Relaxed structures from a DFT study of C on Si's site at the Si core of the basal 30° Shockley partial in SiC (P63mc)

They can include metastable forms and reference structures, such as a clean host or a free molecule. Learned potentials proposed many of the starting structures, and made any amorphous part.

The defect in the dipole's cell (C449Si447, charge -2), relaxed in r2SCAN:
896
Lattice="19.1785 -20.1684 -0.681 18.2296 20.1684 0.7312 0 0 12.3107" pbc="T T T"
Si 11.868 0.265 0.044
Si 20.824 -2.197 0.136
C 15.399 -0.33 0.087
Si 27.574 0.553 0.14
C 17.265 -17.956 0.193
Si 20.831 -17.332 0.194
C 20.901 -5.35 0.244
Si 19.109 -4.728 0.231
C 19.058 -2.832 0.161
C 24.434 -2.797 0.184
Si 15.494 -2.219 0.195
Si 26.208 -2.137 0.203
C 15.552 -15.434 0.292
C 20.888 -15.44 0.252
Si 19.114 -14.812 0.265
C 19.145 -12.912 0.301
C 24.505 -12.924 0.322
Si 15.589 -12.292 0.335
Si 20.929 -12.29 0.3
C 15.593 -10.404 0.331
C 20.934 -10.395 0.307
Si 17.371 -9.773 0.307
Si 22.716 -9.76 0.327
C 17.363 -7.879 0.287
C 22.708 -7.855 0.32
Si 15.583 -7.263 0.301
Si 20.92 -7.242 0.286
C 15.564 -5.376 0.273
Si 13.783 -4.758 0.312
Si 24.475 -4.692 0.277
C 13.745 -2.864 0.276
Si 10.248 -2.317 0.335
C 13.808 -12.906 0.374
C 10.257 -10.398 0.431
C 26.289 -10.399 0.386
Si 12.037 -9.78 0.38
C 12.032 -7.896 0.358
Si 10.252 -7.289 0.418
Si 26.285 -7.209 0.391
C 10.248 -5.416 0.421
C 26.28 -5.298 0.357
Si 28.071 -9.765 0.451
C 28.066 -7.852 0.476
Si 8.477 -4.786 0.494
Si 29.888 -4.685 0.547
C 8.485 -2.908 0.532
C 31.666 -5.344 0.596
C 29.925 -2.783 0.613
Si 4.994 -2.219 0.646
Si 8.662 0.25 0.588
C 3.216 -2.846 0.661
Si 31.74 -2.187 0.694
C 5.069 -0.328 0.743
Si 3.319 0.317 0.771
Si 35.41 0.326 0.838
C 31.851 -0.296 0.854
Si 30.123 0.368 0.938
C 3.423 2.203 0.87
Si 7.046 2.788 0.932
C 8.847 2.116 0.984
C 30.21 2.253 1.032
Si 33.737 2.846 0.967
C 7.091 4.687 0.997
Si 5.302 5.337 0.967
Si 7.113 7.862 1.046
Si 10.696 5.297 1.123
Si 32.02 5.37 1.078
C 10.691 7.214 1.128
Si 28.488 2.954 1.165
C 28.485 4.809 1.178
Si 26.713 5.409 1.245
C 26.71 7.288 1.236
Si 12.472 7.854 1.207
Si 28.49 7.895 1.18
C 12.464 9.756 1.216
Si 24.927 10.395 1.229
C 24.927 12.277 1.223
Si 12.468 12.929 1.246
C 24.985 2.252 1.309
Si 12.522 2.786 1.35
C 12.498 4.685 1.257
C 23.182 4.751 1.323
Si 16.077 5.349 1.327
Si 21.406 5.371 1.344
C 16.053 7.246 1.284
C 21.385 7.263 1.311
Si 17.828 7.876 1.305
Si 23.157 7.89 1.287
C 17.817 9.765 1.292
C 23.15 9.771 1.267
Si 14.247 10.393 1.261
Si 19.596 10.399 1.292
C 14.249 12.293 1.28
C 19.601 12.291 1.298
Si 17.824 12.917 1.306
Si 23.157 12.907 1.269
C 17.849 14.804 1.337
C 23.171 14.789 1.298
Si 16.077 15.441 1.337
Si 21.406 15.431 1.334
C 14.341 2.19 1.418
C 19.707 2.216 1.427
Si 17.919 2.837 1.425
Si 23.221 2.865 1.371
C 17.866 4.726 1.358
C 16.126 17.334 1.398
Si 17.916 17.967 1.414
C 23.363 -0.291 1.535
Si 19.814 0.322 1.536
Si 25.1 0.363 1.452
C 17.993 19.859 1.493
C 18.065 -0.321 1.575
Si 14.454 0.298 1.599
C 19.927 -17.958 1.719
Si 18.163 -17.328 1.74
C 16.398 -2.846 1.734
C 21.739 -2.817 1.698
Si 18.155 -2.209 1.688
Si 23.512 -2.171 1.69
C 12.665 -0.353 1.692
C 18.215 -15.438 1.799
Si 16.448 -14.809 1.832
Si 21.792 -14.817 1.801
C 21.823 -12.914 1.838
Si 18.256 -12.292 1.844
C 18.262 -10.4 1.845
Si 20.041 -9.767 1.843
C 14.694 -7.883 1.849
C 20.032 -7.869 1.827
Si 18.249 -7.253 1.819
C 18.228 -5.363 1.782
C 23.588 -5.322 1.823
Si 16.443 -4.74 1.794
Si 21.787 -4.712 1.777
C 27.2 -2.73 1.802
Si 12.829 -2.235 1.807
C 16.475 -12.913 1.866
Si 12.926 -12.283 1.923
Si 23.609 -12.293 1.858
C 12.927 -10.402 1.911
C 23.612 -10.392 1.872
Si 14.703 -9.775 1.872
Si 25.394 -9.757 1.916
C 25.389 -7.843 1.92
Si 12.913 -7.269 1.885
Si 23.6 -7.223 1.864
C 12.894 -5.382 1.868
Si 11.113 -4.76 1.944
Si 27.191 -4.652 1.902
C 11.068 -2.834 1.949
Si 9.365 -9.78 1.978
C 9.361 -7.903 1.963
Si 7.588 -7.279 2.022
Si 28.965 -7.219 2.032
C 7.596 -5.403 2.044
C 28.972 -5.314 2.049
Si 5.836 -4.751 2.103
Si 7.662 -2.257 2.114
Si 29 -2.101 2.135
Si 32.577 -4.716 2.158
C 5.873 -2.858 2.159
C 32.624 -2.823 2.226
Si 2.342 -2.205 2.212
C 7.823 -0.368 2.191
Si 34.423 -2.197 2.265
C 2.413 -0.314 2.288
Si 0.659 0.323 2.313
Si 6.019 0.291 2.271
C 27.623 0.59 2.262
C 34.505 -0.305 2.366
C 29.039 -0.17 2.437
Si 32.745 0.336 2.407
C 6.124 2.176 2.439
Si 4.34 2.821 2.426
C 32.841 2.22 2.502
C 4.395 4.715 2.489
Si 9.779 2.728 2.614
Si 31.093 2.863 2.576
C 9.792 4.648 2.626
C 31.125 4.75 2.623
Si 7.999 5.31 2.561
C 8.011 7.225 2.59
C 27.62 2.163 2.655
Si 29.37 5.402 2.702
C 29.377 7.284 2.711
Si 9.793 7.851 2.656
C 9.788 9.759 2.68
Si 11.568 10.396 2.745
Si 25.873 2.868 2.81
C 25.843 4.756 2.795
Si 13.394 5.329 2.799
Si 24.065 5.378 2.845
C 13.376 7.232 2.762
C 24.05 7.268 2.823
Si 15.154 7.867 2.811
Si 20.495 7.883 2.847
Si 25.821 7.895 2.78
C 15.143 9.761 2.806
C 20.485 9.769 2.829
C 25.816 9.771 2.761
Si 16.924 10.396 2.828
Si 22.262 10.4 2.81
C 11.567 12.304 2.77
C 16.928 12.291 2.84
C 22.266 12.288 2.81
Si 15.149 12.919 2.828
Si 20.493 12.915 2.837
C 26.234 -0.155 2.909
C 11.607 2.136 2.89
C 22.358 2.231 2.93
Si 15.239 2.824 2.947
C 15.192 4.714 2.866
C 20.528 4.735 2.894
Si 18.746 5.36 2.89
C 18.722 7.255 2.851
C 15.173 14.809 2.86
C 20.513 14.8 2.868
Si 18.745 15.437 2.885
C 18.789 17.329 2.942
Si 22.461 0.339 3.046
C 17.039 2.206 2.973
Si 20.579 2.848 2.952
C 15.407 -0.334 3.131
C 20.71 -0.308 3.094
Si 17.154 0.311 3.088
C 19.057 -2.832 3.241
Si 20.823 -2.195 3.215
C 17.264 -17.956 3.27
Si 20.832 -17.333 3.269
C 20.888 -15.441 3.33
Si 19.114 -14.812 3.343
C 15.564 -5.377 3.348
C 20.9 -5.349 3.323
Si 19.108 -4.727 3.31
C 13.745 -2.869 3.333
C 24.48 -2.748 3.257
Si 15.494 -2.223 3.259
Si 26.285 -2.063 3.263
Si 11.791 0.256 3.293
C 15.552 -15.434 3.369
C 19.145 -12.913 3.379
C 24.503 -12.921 3.4
Si 15.589 -12.293 3.411
Si 20.929 -12.291 3.378
C 15.593 -10.405 3.405
C 20.934 -10.395 3.384
Si 17.37 -9.774 3.384
Si 22.716 -9.761 3.404
C 12.032 -7.897 3.435
C 17.363 -7.879 3.363
C 22.707 -7.857 3.396
Si 15.583 -7.264 3.378
Si 20.92 -7.241 3.364
C 26.287 -5.294 3.434
Si 13.784 -4.76 3.385
Si 24.496 -4.668 3.354
C 13.809 -12.907 3.451
C 10.256 -10.397 3.508
C 26.289 -10.399 3.464
Si 12.037 -9.781 3.456
Si 28.071 -9.764 3.529
Si 10.252 -7.29 3.486
Si 26.286 -7.206 3.469
C 10.247 -5.419 3.492
C 28.067 -7.85 3.553
Si 8.475 -4.792 3.583
Si 29.886 -4.677 3.615
C 8.473 -2.919 3.643
Si 10.228 -2.316 3.596
C 31.664 -5.34 3.672
C 3.216 -2.845 3.733
C 29.916 -2.766 3.674
Si 4.995 -2.219 3.715
Si 31.731 -2.176 3.766
C 5.078 -0.327 3.786
Si 3.322 0.316 3.829
Si 8.59 0.264 3.836
C 31.798 -0.287 3.912
Si 35.411 0.327 3.913
C 3.425 2.203 3.944
Si 30.02 0.371 3.989
Si 7.032 2.804 4.019
Si 33.736 2.846 4.043
Si 5.299 5.342 4.045
C 8.812 2.139 4.08
C 30.196 2.241 4.114
C 7.083 4.698 4.076
Si 7.112 7.862 4.123
C 10.217 -0.506 4.157
Si 28.453 2.857 4.204
C 28.469 4.755 4.229
Si 10.697 5.298 4.197
Si 32.02 5.369 4.155
C 10.692 7.214 4.204
C 12.503 4.689 4.329
Si 26.713 5.395 4.317
C 26.71 7.28 4.311
Si 12.472 7.854 4.285
Si 28.487 7.896 4.254
C 12.464 9.756 4.293
C 23.15 9.771 4.342
Si 14.246 10.393 4.338
Si 24.927 10.395 4.305
C 24.928 12.278 4.299
Si 12.467 12.931 4.324
Si 23.157 12.908 4.344
C 25.007 2.266 4.387
Si 12.535 2.796 4.421
Si 23.232 2.863 4.445
C 17.865 4.725 4.436
C 23.185 4.75 4.399
Si 16.076 5.348 4.405
Si 21.408 5.371 4.419
C 16.052 7.245 4.362
C 21.386 7.262 4.387
Si 17.828 7.876 4.383
Si 23.158 7.89 4.362
C 17.817 9.765 4.369
Si 19.596 10.399 4.369
C 14.249 12.295 4.357
C 19.6 12.291 4.375
Si 17.824 12.917 4.384
C 17.848 14.804 4.415
C 23.172 14.79 4.371
Si 16.077 15.441 4.414
Si 21.407 15.432 4.409
Si 25.186 0.388 4.467
C 14.358 2.191 4.491
C 19.706 2.216 4.506
Si 17.917 2.835 4.504
C 16.125 17.334 4.474
Si 17.916 17.967 4.492
C 23.408 -0.277 4.569
Si 19.805 0.321 4.614
C 17.993 19.859 4.571
C 12.849 -0.368 4.75
C 18.048 -0.319 4.655
Si 14.538 0.297 4.662
C 19.929 -17.959 4.796
Si 18.162 -17.33 4.818
C 16.388 -2.843 4.812
C 21.749 -2.811 4.768
Si 18.148 -2.208 4.765
Si 23.525 -2.16 4.757
C 18.215 -15.439 4.876
Si 16.446 -14.81 4.909
Si 21.789 -14.813 4.88
C 16.474 -12.913 4.944
C 21.822 -12.912 4.916
Si 18.255 -12.293 4.922
Si 23.609 -12.293 4.936
C 18.261 -10.401 4.923
C 23.612 -10.392 4.95
Si 14.707 -9.782 4.949
Si 20.04 -9.768 4.92
C 14.704 -7.897 4.927
C 20.031 -7.869 4.904
Si 18.247 -7.253 4.896
Si 23.601 -7.223 4.935
C 12.928 -5.421 4.945
C 18.225 -5.363 4.859
C 23.591 -5.322 4.889
Si 16.439 -4.738 4.872
Si 21.792 -4.709 4.851
C 27.206 -2.721 4.893
Si 12.875 -2.262 4.881
Si 12.923 -12.286 4.997
C 12.926 -10.404 4.989
Si 25.395 -9.756 4.993
C 9.364 -7.896 5.041
C 25.39 -7.842 4.997
Si 12.929 -7.29 4.963
Si 11.153 -4.839 5.018
Si 27.192 -4.647 4.978
C 11.168 -3.01 5.019
Si 9.367 -9.777 5.056
Si 7.587 -7.281 5.101
Si 28.966 -7.216 5.108
C 7.588 -5.408 5.124
C 28.975 -5.309 5.125
Si 5.826 -4.757 5.181
Si 32.576 -4.716 5.233
C 5.841 -2.871 5.239
Si 7.599 -2.25 5.196
Si 29.021 -2.134 5.227
C 32.623 -2.822 5.297
Si 2.349 -2.206 5.29
Si 34.422 -2.196 5.338
C 7.612 -0.359 5.29
C 2.43 -0.314 5.365
C 34.5 -0.304 5.431
Si 0.665 0.322 5.389
Si 5.924 0.306 5.363
C 29.15 -0.258 5.535
Si 32.74 0.336 5.461
C 6.1 2.189 5.52
Si 4.33 2.832 5.506
C 32.836 2.22 5.574
Si 31.087 2.86 5.645
C 4.389 4.723 5.567
Si 8.001 5.311 5.637
Si 9.797 2.742 5.682
C 9.798 4.655 5.702
C 31.121 4.747 5.696
C 8.011 7.225 5.668
Si 9.793 7.851 5.734
C 27.586 2.36 5.787
Si 29.363 5.391 5.758
C 13.375 7.23 5.841
C 29.373 7.276 5.778
C 9.788 9.759 5.757
C 25.817 9.773 5.837
Si 11.569 10.396 5.822
C 11.568 12.305 5.848
C 10.243 -0.516 5.896
C 11.638 2.154 5.95
Si 25.839 2.926 5.903
C 15.19 4.713 5.947
C 25.821 4.793 5.88
Si 13.392 5.326 5.88
Si 24.053 5.396 5.924
C 18.723 7.254 5.928
C 24.043 7.28 5.901
Si 15.153 7.866 5.889
Si 20.495 7.883 5.924
Si 25.82 7.896 5.856
C 15.143 9.76 5.883
C 20.486 9.769 5.907
Si 16.924 10.395 5.905
Si 22.263 10.4 5.886
C 16.928 12.291 5.917
C 22.267 12.289 5.887
Si 15.149 12.919 5.906
Si 20.493 12.916 5.914
C 15.173 14.809 5.937
C 20.515 14.801 5.945
C 25.953 -0.287 6.045
C 22.366 2.231 6.005
Si 15.236 2.823 6.027
Si 20.584 2.846 6.028
C 20.531 4.735 5.97
Si 18.748 5.359 5.967
Si 18.746 15.438 5.963
C 18.792 17.331 6.02
Si 22.482 0.339 6.105
C 17.037 2.206 6.055
C 15.4 -0.33 6.242
C 20.725 -0.309 6.16
Si 11.867 0.265 6.199
Si 17.15 0.312 6.186
Si 27.588 0.549 6.163
C 17.26 -17.957 6.347
Si 20.83 -17.332 6.349
C 19.06 -2.831 6.314
C 24.438 -2.796 6.339
Si 15.494 -2.219 6.349
Si 20.828 -2.196 6.287
Si 26.214 -2.135 6.349
C 15.547 -15.436 6.447
C 20.887 -15.44 6.407
Si 19.113 -14.812 6.421
C 17.362 -7.879 6.442
Si 20.921 -7.241 6.439
C 15.564 -5.377 6.428
C 20.902 -5.349 6.396
Si 19.11 -4.727 6.385
Si 24.477 -4.69 6.433
C 13.745 -2.864 6.431
C 13.805 -12.908 6.529
C 19.145 -12.913 6.457
C 24.505 -12.924 6.477
Si 15.587 -12.293 6.49
Si 20.929 -12.291 6.456
C 15.592 -10.405 6.486
C 20.934 -10.395 6.462
C 26.29 -10.399 6.541
Si 12.037 -9.781 6.535
Si 17.37 -9.774 6.462
Si 22.716 -9.76 6.481
C 12.032 -7.897 6.513
C 22.709 -7.855 6.471
Si 15.582 -7.263 6.456
Si 26.286 -7.206 6.546
C 26.283 -5.293 6.512
Si 13.783 -4.758 6.468
Si 10.248 -2.317 6.491
C 10.258 -10.4 6.585
Si 28.071 -9.763 6.606
C 28.068 -7.849 6.63
Si 10.253 -7.289 6.573
C 10.249 -5.417 6.577
Si 8.477 -4.786 6.65
Si 29.894 -4.692 6.698
C 8.485 -2.908 6.688
Si 8.662 0.25 6.743
C 31.67 -5.347 6.75
C 3.215 -2.846 6.817
C 29.936 -2.797 6.761
Si 4.994 -2.219 6.802
Si 31.747 -2.186 6.846
C 5.069 -0.328 6.898
Si 3.318 0.317 6.927
C 31.869 -0.296 6.996
Si 35.403 0.326 6.989
C 3.422 2.203 7.025
Si 30.136 0.348 7.078
C 8.847 2.116 7.139
Si 7.047 2.788 7.088
Si 33.731 2.843 7.119
Si 5.302 5.337 7.122
C 30.196 2.241 7.19
C 7.091 4.687 7.152
Si 32.014 5.367 7.232
Si 7.113 7.862 7.201
Si 28.477 2.964 7.306
C 28.485 4.819 7.323
Si 10.696 5.297 7.278
C 10.692 7.214 7.283
Si 28.489 7.891 7.331
C 12.498 4.685 7.413
Si 26.709 5.414 7.4
C 16.053 7.246 7.439
C 26.708 7.291 7.391
Si 12.472 7.854 7.363
Si 23.155 7.894 7.441
C 12.464 9.756 7.371
C 17.817 9.765 7.447
C 23.149 9.773 7.421
Si 14.247 10.392 7.416
Si 19.596 10.399 7.447
Si 24.927 10.395 7.384
C 14.251 12.292 7.435
C 24.927 12.277 7.378
Si 12.471 12.928 7.402
Si 23.157 12.907 7.423
C 24.999 2.251 7.474
Si 12.522 2.786 7.505
Si 23.227 2.864 7.528
C 17.867 4.726 7.513
C 23.182 4.752 7.479
Si 16.078 5.349 7.482
Si 21.406 5.371 7.499
C 21.385 7.263 7.466
Si 17.828 7.876 7.46
C 19.601 12.292 7.453
Si 17.824 12.917 7.461
C 17.847 14.805 7.492
C 23.171 14.789 7.454
Si 16.075 15.442 7.491
Si 21.406 15.431 7.489
Si 25.079 0.352 7.593
C 14.341 2.19 7.574
C 19.711 2.216 7.581
Si 17.921 2.836 7.58
C 16.122 17.336 7.551
Si 17.913 17.968 7.568
C 17.987 19.86 7.645
C 18.069 -0.321 7.729
C 23.349 -0.297 7.681
Si 19.82 0.321 7.688
Si 18.156 -2.21 7.842
Si 23.506 -2.18 7.844
C 12.665 -0.353 7.848
Si 14.454 0.298 7.754
C 19.925 -17.959 7.873
Si 18.161 -17.33 7.894
C 18.229 -5.363 7.936
Si 16.444 -4.74 7.949
Si 21.786 -4.716 7.931
C 16.399 -2.846 7.888
C 21.735 -2.821 7.85
C 18.214 -15.439 7.953
Si 16.445 -14.811 7.986
Si 21.792 -14.817 7.956
C 16.473 -12.914 8.02
C 21.823 -12.914 7.993
Si 18.255 -12.293 7.999
Si 23.609 -12.293 8.013
C 18.261 -10.401 8
C 23.612 -10.392 8.027
Si 14.703 -9.776 8.027
Si 20.04 -9.768 7.997
C 14.694 -7.883 8.004
C 20.032 -7.869 7.981
Si 12.913 -7.27 8.04
Si 18.249 -7.253 7.973
Si 23.599 -7.227 8.016
C 12.894 -5.382 8.023
C 23.584 -5.331 7.973
C 27.206 -2.719 7.971
Si 12.83 -2.235 7.963
Si 12.925 -12.283 8.078
C 12.927 -10.402 8.067
Si 9.366 -9.781 8.133
Si 25.395 -9.757 8.07
C 9.362 -7.904 8.118
C 25.389 -7.844 8.074
Si 11.113 -4.76 8.099
Si 27.191 -4.65 8.058
C 11.068 -2.834 8.105
Si 7.588 -7.279 8.177
Si 28.965 -7.219 8.188
C 7.596 -5.404 8.199
C 28.975 -5.313 8.206
Si 5.836 -4.751 8.258
Si 32.577 -4.718 8.314
C 5.873 -2.858 8.315
Si 7.662 -2.258 8.269
Si 29.048 -2.154 8.304
C 7.823 -0.368 8.346
C 32.624 -2.822 8.384
Si 2.341 -2.205 8.367
Si 34.423 -2.196 8.421
C 2.411 -0.314 8.443
Si 6.019 0.291 8.427
C 34.507 -0.305 8.522
Si 0.656 0.323 8.467
Si 27.631 0.549 8.518
C 29.266 -0.291 8.628
Si 32.749 0.333 8.564
C 6.123 2.176 8.595
Si 4.34 2.821 8.581
C 4.395 4.715 8.644
C 32.837 2.218 8.657
Si 31.087 2.858 8.731
Si 7.999 5.31 8.716
C 8.011 7.225 8.746
Si 9.779 2.728 8.769
C 9.792 4.648 8.781
C 31.121 4.746 8.779
Si 9.793 7.851 8.811
C 9.788 9.759 8.835
C 27.616 2.365 8.877
Si 29.368 5.404 8.859
C 13.376 7.232 8.917
C 29.376 7.285 8.867
Si 25.819 7.898 8.936
C 25.816 9.773 8.916
Si 11.569 10.396 8.9
C 11.568 12.303 8.926
C 11.607 2.136 9.046
Si 25.852 2.916 8.986
C 15.192 4.713 9.021
C 20.528 4.735 9.049
C 25.825 4.789 8.957
Si 13.395 5.329 8.954
Si 18.747 5.36 9.045
Si 24.055 5.394 9.002
C 18.722 7.254 9.006
C 24.043 7.279 8.979
Si 15.154 7.866 8.966
Si 20.494 7.883 9.002
C 15.143 9.76 8.961
C 20.485 9.769 8.985
Si 16.924 10.395 8.983
Si 22.262 10.401 8.965
C 16.929 12.291 8.995
C 22.265 12.289 8.965
Si 15.15 12.918 8.984
Si 20.493 12.916 8.992
C 15.174 14.809 9.016
C 20.513 14.8 9.023
Si 18.744 15.438 9.04
C 17.04 2.206 9.128
C 22.36 2.23 9.087
Si 15.239 2.823 9.102
Si 20.58 2.847 9.108
C 18.788 17.33 9.097
C 26.052 -0.249 9.155
Si 17.156 0.31 9.243
Si 22.459 0.336 9.205
C 15.409 -0.335 9.286
C 20.71 -0.311 9.251
C 17.264 -17.957 9.425
Si 20.832 -17.333 9.424
C 19.055 -2.833 9.396
C 24.449 -2.787 9.416
Si 15.495 -2.223 9.414
Si 20.82 -2.198 9.369
Si 26.236 -2.117 9.437
Si 11.791 0.256 9.448
C 15.551 -15.435 9.525
C 20.888 -15.441 9.485
Si 19.113 -14.813 9.498
C 19.145 -12.913 9.534
Si 20.928 -12.291 9.533
C 20.934 -10.396 9.54
Si 17.371 -9.774 9.539
C 17.363 -7.879 9.518
Si 15.583 -7.263 9.533
Si 20.92 -7.243 9.519
C 15.565 -5.377 9.503
C 20.899 -5.351 9.477
Si 13.784 -4.76 9.54
Si 19.108 -4.728 9.465
Si 24.481 -4.688 9.51
C 13.746 -2.868 9.488
C 13.809 -12.906 9.606
C 24.503 -12.921 9.555
Si 15.589 -12.292 9.566
C 15.593 -10.405 9.56
C 26.289 -10.4 9.619
Si 12.038 -9.78 9.611
Si 22.715 -9.762 9.559
C 12.033 -7.896 9.591
C 22.707 -7.859 9.551
Si 10.252 -7.29 9.642
Si 26.286 -7.208 9.623
C 10.247 -5.419 9.647
C 26.283 -5.296 9.589
C 10.257 -10.396 9.665
Si 28.071 -9.765 9.684
C 28.067 -7.851 9.708
Si 8.475 -4.792 9.738
C 31.668 -5.347 9.83
Si 29.89 -4.693 9.784
C 8.473 -2.919 9.798
Si 10.228 -2.316 9.751
C 3.215 -2.845 9.888
C 29.927 -2.796 9.856
Si 4.995 -2.219 9.871
Si 31.74 -2.182 9.934
C 5.077 -0.327 9.941
Si 3.321 0.316 9.984
Si 8.59 0.264 9.991
C 31.839 -0.292 10.101
Si 35.412 0.326 10.072
C 3.424 2.203 10.099
Si 30.079 0.358 10.191
C 8.812 2.139 10.236
Si 7.032 2.804 10.174
Si 33.737 2.845 10.198
C 7.083 4.698 10.231
Si 5.299 5.342 10.2
C 10.217 -0.506 10.311
C 30.199 2.239 10.279
Si 32.019 5.37 10.31
Si 7.112 7.862 10.279
Si 28.468 2.906 10.412
C 28.478 4.787 10.414
Si 10.697 5.298 10.352
C 10.692 7.214 10.359
Si 12.472 7.854 10.44
Si 28.489 7.898 10.413
C 12.465 9.755 10.449
C 12.504 4.689 10.484
Si 26.712 5.408 10.479
C 16.052 7.245 10.518
C 21.384 7.264 10.544
C 26.71 7.289 10.469
Si 17.828 7.876 10.538
Si 23.155 7.894 10.519
C 17.817 9.765 10.525
C 23.15 9.774 10.499
Si 14.247 10.392 10.493
Si 19.596 10.399 10.525
Si 24.927 10.397 10.462
C 14.25 12.293 10.513
C 19.601 12.291 10.531
C 24.928 12.278 10.455
Si 12.47 12.927 10.48
Si 17.825 12.917 10.539
Si 23.157 12.908 10.499
C 23.171 14.79 10.527
C 14.358 2.191 10.646
C 25.004 2.263 10.552
Si 12.535 2.796 10.576
Si 23.228 2.865 10.605
C 17.865 4.725 10.591
C 23.182 4.752 10.556
Si 16.076 5.348 10.56
Si 21.406 5.372 10.576
C 17.849 14.804 10.571
Si 16.077 15.441 10.57
Si 21.406 15.432 10.564
C 16.125 17.334 10.631
Si 17.916 17.967 10.648
Si 25.136 0.375 10.671
C 19.705 2.215 10.66
Si 17.916 2.835 10.659
C 17.993 19.859 10.727
C 18.048 -0.32 10.811
C 23.381 -0.287 10.751
Si 14.539 0.297 10.816
Si 19.805 0.32 10.771
C 21.739 -2.818 10.926
Si 18.148 -2.209 10.921
Si 23.511 -2.173 10.918
C 12.849 -0.368 10.904
C 19.93 -17.96 10.951
Si 18.164 -17.33 10.973
C 18.215 -15.439 11.031
Si 21.789 -14.813 11.035
C 18.225 -5.363 11.015
C 23.584 -5.332 11.049
Si 16.439 -4.738 11.028
Si 21.787 -4.714 11.008
C 16.387 -2.843 10.968
Si 12.875 -2.262 11.037
Si 16.447 -14.81 11.064
C 16.474 -12.912 11.099
C 21.821 -12.912 11.071
Si 18.255 -12.292 11.077
Si 23.608 -12.294 11.092
C 12.928 -10.401 11.144
C 18.261 -10.4 11.078
C 23.611 -10.392 11.106
Si 14.708 -9.781 11.105
Si 20.04 -9.768 11.076
Si 25.394 -9.758 11.148
C 14.705 -7.895 11.082
C 20.031 -7.869 11.06
Si 12.93 -7.289 11.118
Si 18.247 -7.253 11.052
Si 23.599 -7.228 11.093
C 12.928 -5.421 11.1
Si 27.187 -4.653 11.137
C 27.191 -2.727 11.053
Si 12.927 -12.282 11.155
Si 9.367 -9.776 11.211
C 9.364 -7.895 11.197
C 25.389 -7.845 11.152
Si 11.153 -4.839 11.173
C 11.168 -3.01 11.174
Si 7.587 -7.28 11.256
Si 28.964 -7.22 11.267
C 7.588 -5.408 11.279
C 28.971 -5.315 11.287
Si 5.826 -4.756 11.336
Si 32.578 -4.719 11.392
C 5.841 -2.871 11.394
Si 2.349 -2.206 11.445
Si 7.599 -2.25 11.351
Si 29.01 -2.134 11.39
C 7.612 -0.359 11.446
C 32.627 -2.825 11.462
Si 34.425 -2.197 11.498
C 2.431 -0.314 11.52
Si 0.667 0.322 11.545
Si 5.924 0.306 11.518
C 34.511 -0.306 11.599
Si 32.757 0.335 11.635
C 29.12 -0.245 11.72
C 6.1 2.189 11.675
C 32.845 2.22 11.734
Si 4.33 2.832 11.661
C 4.389 4.723 11.722
Si 9.797 2.742 11.837
Si 31.099 2.866 11.803
Si 8.001 5.31 11.793
C 8.011 7.225 11.824
C 9.798 4.655 11.858
C 31.127 4.752 11.854
Si 29.371 5.405 11.929
C 29.377 7.286 11.942
Si 9.793 7.85 11.889
C 9.788 9.758 11.913
C 27.586 2.341 11.979
C 25.822 4.794 12.036
Si 13.392 5.326 12.035
C 13.375 7.23 11.996
Si 15.153 7.866 12.044
Si 25.82 7.898 12.013
C 15.143 9.759 12.039
C 25.817 9.774 11.993
Si 11.568 10.395 11.978
Si 22.263 10.4 12.043
C 11.567 12.303 12.004
C 22.267 12.289 12.043
C 10.243 -0.515 12.052
C 11.638 2.154 12.105
Si 25.838 2.925 12.068
C 15.19 4.713 12.102
C 20.529 4.735 12.127
Si 18.747 5.36 12.123
Si 24.053 5.396 12.08
C 18.722 7.255 12.084
C 24.043 7.28 12.056
Si 20.495 7.883 12.08
C 20.486 9.769 12.063
Si 16.924 10.395 12.061
C 16.929 12.291 12.073
Si 15.15 12.918 12.061
Si 20.494 12.916 12.07
C 15.174 14.808 12.094
C 20.515 14.801 12.1
Si 18.746 15.438 12.118
C 25.968 -0.28 12.238
C 17.036 2.206 12.21
C 22.359 2.23 12.162
Si 15.235 2.823 12.183
Si 20.58 2.847 12.184
C 18.793 17.331 12.175
C 20.719 -0.31 12.324
Si 17.149 0.311 12.342
Si 22.472 0.338 12.275
